Computed values

1. C-type AlP3O9 [Cc]: hybrid DFT (HSE06) theoretical E_g (direct) 8.01 eV